First-principles data

amorphous InGaZnO4, O atom (bonded to 3 In and 1 Ga; 3.45 Å from the defect) at an O vacancy holding one H (charge -1; as H on metal; the missing O was bonded to 1 In, 1 Ga and 1 Zn; nearest metals In at 1.9 Å, Ga at 2.1 Å, Zn at 2.1 Å, Ga at 2.8 Å and Ga at 3.2 Å) by HSE06 on r2SCAN geometries (remark: such values missed their lab check; a learned potential made the glass; it may ionize in a larger cell; metals trap two of the electrons, and in HSE06 such forms are almost never as stable as charge +1) => ¹⁷O NMR quadrupolar coupling parameter C_Q 2.16 MHz
α-aluminium oxide (R-3c, rhombohedral), Ga–H defect pair (Ga_Al–H_i), charge +1, C1 symmetry, local vibrational mode: the highest of 3, mainly a stretch of O-H by PBEsol at r2SCAN's lattice (remark: rough, as the stretch pulls hard on its neighbours) => harmonic vibrational wavenumber 2902 1/cm
diamond cubic elemental silicon (Fd-3m, cubic), F–F defect pair (F_i–F_i), in its lowest form at each charge by DD-r2SCAN => lowest principal elastic dipole moment at charge 0 (positive sign: defect expands the lattice) 1.0 eV, second-largest principal component of the elastic dipole tensor for charge state 0 (positive if the defect expands the lattice) 1.6 eV, P_1 in the 0 charge state (elastic dipole principal values ordered P_1 ≥ P_2 ≥ P_3, positive for dilatation of the crystal) 24.3 eV
Ti-site vacancy in a freestanding two-dimensional TiS3 monolayer by HSE06 (remark: the same atoms are lower as another defect; such values missed their lab check) => (0/1-) acceptor level above the valence band 0.95 eV, (0/1-) acceptor level below the conduction band 0.14 eV, (0/-1) transition level referenced to vacuum -4.82 eV
vapor-phase elimination of atomic F from CF3OCH3 to give CH3OCF2, parent molecule: methyl trifluoromethyl ether by ωB97M-V//ωB97X-D3(BJ) (remark: not checked against measurements) => bond dissociation energy D_0 5.51 eV
polar orthorhombic (Pca21) ZrO2 with Al on 3.12% of the cation sites, Gd on 3.12% of the cation sites and compensating vacancies on 1.56% of the O sites, stress-free, one quasi-random Zr30AlGdO63 cell by r²SCAN (remark: not checked against measurements; 4f levels left out) => calculated band gap (counting any defect levels) 4.1 eV
SiHF3 adsorbed on Si/Ti-terminated C54-TiSi2(131) (axes a < b < c) by detailed balance with unit sticking on optB88-vdW//rev-vdW-DF2 (remark: the same calculation in rev-vdW-DF2 missed its lab check on binding energies; some starts fell apart, so it may be short-lived) => desorption rate constant at 200 °C, log10(k/s⁻¹) 2.9, desorption rate constant at 300 °C, log10(k/s⁻¹) 5.2, desorption rate constant at 400 °C, log10(k/s⁻¹) 6.8
bixbyite indium sesquioxide (Ia-3, cubic), H–O defect pair (H_i–O_i), charge 0, spin 1/2, about C1 symmetry by HSE06 (remark: this charge is never the stable one) => spin population summed over all H atoms 0.00 electrons, spin population summed over all In atoms -0.02 electrons, spin population summed over all O atoms 1.02 electrons
vacant O site near the boundary between HfO2 and GaN(0001), 2.5 Å into the amorphous HfO2 from interface 1, the Ga face, (0001), of GaN against HfO2, at a site bonded to 3 Hf, Fermi level at the VBM of GaN, against O2 molecules by r²SCAN (remark: one site in one model; a lower structure may be missing; not checked against measurements) => formation energy, charge state +2 -0.64 eV
anatase titanium(IV) oxide (I41/amd, tetragonal), Mg-on-Ti substitution, charge -1, spin 1/2, about C2v symmetry, nucleus: O with 2 Ti at 2.07 Å and 1 Mg at 2.18 Å, with the most spin by HSE06 (remark: this charge is never the stable one) => p-projected spin magnetization within the atom's PAW sphere 0.707 electrons
bond cleavage in adsorbed HCHO yielding HCO* + H* on the Mo/Si termination of tetragonal MoSi2(110) by harmonic transition-state theory on r2SCAN+rVV10//rev-vdW-DF2 (remark: the same calculation in rev-vdW-DF2 missed its lab check on barriers) => log₁₀ of the forward rate constant k_f (s⁻¹) at 200 °C 7.6, log₁₀ of the forward rate constant k_f (s⁻¹) at 300 °C 8.6, log₁₀ of the forward rate constant k_f (s⁻¹) at 400 °C 9.4, log10 of the reverse rate constant in s⁻¹ at 300 °C, per site at unit coverages 8.1, log10 of the reactive sticking coefficient at 300 °C 0.0
gaseous AsH2(vinyl), name: vinylarsine by binary-encounter-Bethe (BEB) theory on Hartree-Fock orbitals with an ωB97M-V threshold (remark: not checked against measurements) => electron-impact TICS at 10 eV 0.0607 Å², electron-impact TICS at 12 eV 0.696 Å², electron-impact TICS at 15 eV 1.98 Å², electron-impact TICS at 20 eV 4.18 Å², electron-impact TICS at 30 eV 7.17 Å², electron-impact TICS at 50 eV 9.30 Å²
strontium substituting for barium at the 180-degree domain wall on (100) in tetragonal BaTiO3, with a and b clamped to SrTiO3, charge 0, defect at (0, 0, 0) of the non-polar parent's cell, one defect per 65 Å² of wall by r2SCAN on r2SCAN+rVV10 geometries (remark: not checked against measurements) => defect–wall interaction energy, with attraction counted as positive 0.000 eV, unsigned energy difference of the defect between the two domains 0.000 eV
amorphous Ga2O3, O atom (bonded to 3 Ga at 1.86 to 1.92 Å), defect-free, quenched sample 1 by r²SCAN (remark: such values missed their lab check; a learned potential made the glass) => ¹⁷O NMR quadrupolar coupling parameter C_Q 4.82 MHz, electric field gradient asymmetry parameter 0.29
FeSi-type ruthenium monosilicide (P213, cubic), Ta interstitial defect by r²SCAN (remark: the spin is unsure; a lower state may be missing; the guest may have taken a host atom's site) => number of unpaired electrons per defect of charge +3 0.0, number of unpaired electrons per defect of charge +1 0.0, number of unpaired electrons per defect of charge 0 1, m_loc(Ta), q = 0, PAW-sphere projection 0.01 Bohr magnetons
N2(ads) on Ru(10-15) by rev-vdW-DF2 (remark: this method missed its lab check) => ΔE_ads (negative for stable adsorption) -1.05 eV, formation energy with NH3(g) and H2(g) as reference states 0.64 eV
amorphous SiO2 of low density, one He atom, at one cell's lowest site, centred 3.17 Å from the nearest atom of the undisturbed glass, closest contact He to O 3.17 Å by PBE0-D3(BJ) on r2SCAN+rVV10 geometries (remark: not checked against measurements; the glass is a bond-switching model) => gas insertion energy E_ins (w.r.t. the free gas, negative for binding) -0.05 eV
dissociation of adsorbed CH3C(CH3)OH into adsorbed CH3C(CH2)OH and H on Co(0001) by harmonic transition-state theory on r2SCAN+rVV10//rev-vdW-DF2 (remark: the same calculation in rev-vdW-DF2 missed its lab check on barriers) => log₁₀ of the forward rate constant k_f (s⁻¹) at 200 °C 10.2, log₁₀ of the forward rate constant k_f (s⁻¹) at 300 °C 10.6, log₁₀ of the forward rate constant k_f (s⁻¹) at 400 °C 11.0, log10 of the reverse rate constant in s⁻¹ at 300 °C, per site at unit coverages 3.8
Ge(111) surface covered with adsorbed hydrogen, reaction SnH4(g) + H* → SnH3* + H2(g) (exchange with a surface group; the two bonds swap partners) at a surface Ge atom, 1.25 nm² cell by HSE06-D3(BJ)//r2SCAN+rVV10 with a CCSD(T) cluster correction (remark: not checked against measurements; other bonds change too; the product isn't quite the equation's) => energy change on going from the separated reactants to the separated products 0.23 eV, energy of the adsorbed products relative to the separated reactants, before desorption 0.19 eV, ΔE_des of the gaseous product 0.05 eV
first intermediate in the aqueous cleavage of the Si-N bond of Si(OH)2-NH in the ring Si(OH)2NH(SiH2NH)2 (a cluster model of silicon nitride) by water (helped by H3PO4), 3 further explicit waters, etchant at 1 mol/L, associative path; at this point: adduct by ωB97M-V/SMD//B3LYP-D4 => Wiberg index of the scissile Si–N bond to the leaving group 0.75, q_IAO(central Si) 1.80 e, intrinsic atomic orbital (IAO) charge of the departing nitrogen -1.20 e
conversion of SiH2F(GeH3) and H2O to SiHF(OH)(GeH3) and H2 in an aqueous medium, undissociated molecules at 1 mol/L in pure water, no explicit solvent by ωB97M-V/C-PCM//B3LYP-D4 (remark: checked against only a few measurements) => ΔG of reaction (25 °C) -89.7 kJ mol⁻¹
beta-trisilicon tetranitride, P–P defect pair (P_Si–P_Si), charge -1, spin 1/2, about C1 symmetry, nucleus: Si with 4 N at 1.73 to 1.75 Å, 2.88 Å from the atom with the most spin by PBEsol on HSE06 geometries (remark: this charge is never the stable one; the isotropic part lacks core polarization) => isotropic hyperfine interaction with the ²⁹Si nucleus -35.5 MHz, anisotropic ²⁹Si hyperfine constant b (A∥ = a + 2b) -2.29 MHz
monoclinic (P21/c) ZrO2 with Tm on 18.8% of the cation sites and compensating vacancies on 4.69% of the O sites, stress-free, one quasi-random Zr26Tm6O61 cell by r2SCAN+rVV10 (remark: the monoclinic phase is strongly distorted) => mean static dielectric constant at fixed strain 20.0, lowest eigenvalue of the clamped static dielectric tensor 18.1, intermediate principal clamped static permittivity ε^S 19.9, largest eigenvalue of the static dielectric tensor at fixed strain 21.9
freestanding HfO2 thin film with (111) surfaces and 5 cation layers derived from the cubic P-43m structure, at -6% biaxial strain, bare, held to its symmetry by r2SCAN on r2SCAN+rVV10 geometries (remark: not checked against measurements) => total energy of the uncleaved crystal at matching strain relative to that of undeformed monoclinic bulk (space group P21/c) 338.3 meV per cation
Ta3S2 (Aem2), r2SCAN structure, axes c < a < b by r²SCAN (remark: its Fermi surface is small, so slight doping could change this greatly) => ρ₀λ product along a (constant mean free path approximation) 196 ×10⁻¹⁶ Ω m², (ρ₀λ)_b, constant mean free path 1200 ×10⁻¹⁶ Ω m², ρλ along the c axis at constant λ 213 ×10⁻¹⁶ Ω m², ρλ (constant λ, from direction-averaged σ) 282 ×10⁻¹⁶ Ω m²
a-In–Ga–Zn–O with cation ratio In:Ga:Zn = 3:2:1, Ga atom (bonded to 4 O at 1.80 to 1.88 Å), defect-free, quenched sample 2 by r²SCAN (remark: such values missed their lab check; a learned potential made the glass) => C_Q (e²qQ/h) of ⁷¹Ga 18.8 MHz, electric field gradient asymmetry parameter 0.38
ferroelectric lithium metaniobate, Cu interstitial defect by r2SCAN with HSE06 band edges (remark: a lower state may be missing; a further charge may be stable) => lowest stable charge state 0.00 e
single Mo adatom on the Ta(110) surface whose outermost layer is one-quarter Al by transition-state theory on r2SCAN+rVV10 (remark: not checked against measurements; the added element's arrangement is assumed) => single-path hopping rate in the most favourable direction at 25 °C 1.2e-09 s⁻¹, single-path hopping rate in the most favourable direction at 100 °C 2.8e-05 s⁻¹, single-path hopping rate in the most favourable direction at 250 °C 2.7 s⁻¹, single-path hopping rate in the most favourable direction at 400 °C 1600 s⁻¹
gas-phase dissociation TiCp(OH)3 → Ti(OH)3 + Cp by B2GP-PLYP-D3(BJ)//ωB97X-D3(BJ) (remark: not checked against measurements) => bond dissociation energy D_0 3.11 eV
clean Cu(111), inhibitor layer of acetone (bound by acetone → C3H5O* + ½ H2), 1.48 nm² cell, 0.7 molecules per nm² by r2SCAN+rVV10 => Φ 4.44 eV
β-Ga2O3 (C2/m) with 4.17% In occupancy of the Ga sublattice (N_In = 1.6×10²¹ cm⁻³), periodic array of neutral dopants, site beside 6 O, at the undoped r2SCAN lattice, site symmetry m, no spin-orbit coupling by TASK on r2SCAN geometries (remark: not checked against measurements) => host-core-aligned shift of the valence band maximum (VBM) with doping -0.015 eV, spectral weight P_Km(k) of the valence band edge state 97 %, percentage contribution of indium to the valence band maximum (VBM) 0.5 %, E_C(doped) − E_C(undoped) with the host cores aligned 0.011 eV, Bloch character retained by the conduction band edge 99 %, indium character of the conduction band edge 2.9 %
(0001) surface of GaN with hydrogen coverage outside the reaction site and a single aluminum atom in the nearest like top-layer position not bonded to that site, reaction CH3* + H* → CH4(g) (recombinative desorption) at two neighbouring top atoms (Ga-CH3 and Ga-H), H on three top atoms in four, 1.05 nm² cell by r2SCAN+rVV10 (remark: this method missed its lab check on barriers) => activation energy 2.53 eV, activation energy of the reverse reaction starting from the adsorbed products 0.50 eV